[PBEsol on HSE06 geometries] HfO4Si in I41/amd, no. 141, Mn at the Hf position (Mn_{Hf}), charge +2, spin 5/2, about Cs symmetry, nucleus: Si with 4 O at 1.60 to 1.66 Å, 2.64 Å from the atom with the most spin: Voronoi atomic spin population ρ = 0.005 electrons